AlAgGeTe4 (I-4) | r²SCAN+rVV10 | magnetic moment per atom: 0.0 μ_B/atom
PbRhTe (P21/c) | r2SCAN | magnetic moment per atom: 0.0 μ_B/atom
Ga2SrN2 (R-3m) | r2SCAN | magnetic moment per atom: 0.0 μ_B/atom
GaV4GeC2 (P-6m2) | r2SCAN | magnetic moment per atom: 0.0 μ_B/atom
CeMo2O8 (P-3m1) | r²SCAN+D4 | magnetic moment per atom: 0.0 μ_B/atom
LiY2TlO (P4/mmm) | r2SCAN | magnetic moment per atom: 0.0 μ_B/atom
Sn4Ag4Y3 (Immm) | r2SCAN | magnetic moment per atom: 0.0 μ_B/atom
SnNa2S2 (Pbcn) | r²SCAN+rVV10 | magnetic moment per atom: 0.0 μ_B/atom
SnO (tin monoxide) (Pca2_1) | r²SCAN+rVV10 | magnetic moment per atom: 0.0 μ_B/atom
Zn8TeS7 (F-43m) | HSE06 | magnetic moment per atom: 0.0 μ_B/atom
MgHfO3 (R-3) | PBE0 | magnetic moment per atom: 0.0 μ_B/atom
CdPd5Sb (P4/mmm) | r2SCAN | magnetic moment per atom: 0.0 μ_B/atom